Compound  Symmetry  Functional  Net magnetic moment [μB/atom]
NaCdAs  P-62m, hexagonal  r2SCAN  0.00
YCu2Si  P63/mmc, hexagonal  r2SCAN  0.00
MnNb15O11  P4/mmm, tetragonal  r2SCAN  0.00
LiLa2FeO6  R-3, rhombohedral  r²SCAN+U  0.00
Gd4O5  P2  r2SCAN  0.00
Sr2La2O5  C2/m  r2SCAN  0.00
ScVO4 (scandium vanadate)  P21/c, monoclinic  r2SCAN  0.00
NbFe2Rh3  P-62m, hexagonal  r2SCAN  0.00